Calculated properties

Zn2Al3 [P-3m1] by HSE06 (remark: doubtful: it includes the strain energy of another functional's geometry) -> ΔEf 0.06 eV/atom
WTiSn2S8 [C2/m], neutral sulfur self-interstitial (S_i), 24-atom supercell by v2-sregTM (remark: doubtful: the cell's symmetry or starting geometry may have kept it from a lower structure) -> DOS near EF (about ±0.4 eV) 0.398 states/eV per atom
NbVO5 [P21/m], (0 1 0) facet, 9.2 Å thick layer by HSE06 -> electron affinity χ 4.56 eV
AuCu2In4 [C2/m], (100) surface, 7.1 Å film by HSE06 (remark: doubtful: it includes the strain energy of another functional's geometry) -> surface formation energy 0.81 J m⁻²
La2Au3Zn4Ga [P-4m2] by vdW-DF2 -> DOS near EF (about ±0.4 eV) 0.642 states/eV per atom
MgPbF6 [R-3], (11-20) facet, 8.0 Å thick layer by r2SCAN -> electron affinity χ 6.39 eV
NiSbAs [Pmn21], (1 0 0) facet, 9.3 Å thick layer by HSE06 (remark: doubtful: it includes the strain energy of another functional's geometry) -> surface formation energy 1.01 J m⁻²
Y5Ge3C [P63/mcm] by HISS -> DOS near EF (about ±0.4 eV) 0.384 states/eV per atom